Computed values

r2SCAN predicts that the (001) surface of CuRh(SO4)2 (C2/m) (ending in half a plane of Cu over O) has a shift of the outer Cu atoms toward the vacuum, relative to the slab midplane of -0.45 angstrom.
r2SCAN+rVV10 gives the (100) surface of stibnite Sb2S3 (Pnma) (ending in S over Sb) a shift of the outer S atoms toward the vacuum, relative to the slab midplane of 0.02 angstrom.
r2SCAN+rVV10 with HSE06 band edges gives Co incorporated on the Al sublattice in Sr3AlAs3 (Cmce, #64) (under the most favorable growth conditions for the defect) a charge-state -3 formation energy (E_F at the VB maximum) of 5.52 eV.
r2SCAN+U+rVV10 predicts that the (101) face of CoC8O4F4·4H2O (P-1, #2) (terminated by H (out of OH), with O (out of OH) and H beneath) has a surface energy σ of 0.20 J/m^2.
r2SCAN with HSE06 band edges gives a Sr-on-Sc antisite defect in Sr2ScGaS5 (Cmc21, #36) (remark: further charges may be stable) a zero-phonon line energy E_ZPL for capture of an electron by the defect with charge 0 of 2.38 eV, a lattice reorganization energy λ (e⁻ capture, initial q = 0) of 0.58 eV, a mean phonon energy E_ph for capture of an electron by the 0 charge state of 23 meV, a lower bound on the HR factor for electron capture at charge 0 of 25.6, a classical nonradiative multiphonon (NMP) barrier for electron capture in charge state 0 of 1.39 eV and a peak emission energy E_em for electron capture at charge 0 (if radiative) of 1.80 eV.
r2SCAN gives a randomly substituted solid solution of Mo0.233Ta0.767B (Cmcm, #63) an E_f of -0.80 eV atom⁻¹.
r2SCAN+rVV10 with HSE06 band edges predicts that S incorporated on the O sublattice in TaOI2 (C2/m, #12) (assuming phase equilibrium with the bulk decomposition products) has an E_form (E_F at midgap) of 2.22 eV.
HSE06 gives the (01-11) surface of Rb3Er(PO4)2 (P-3m1) (ending in half a plane of Rb over O, from the bulk band edges) (remark: 4f levels left out) a VBM depth below vacuum of 5.96 eV.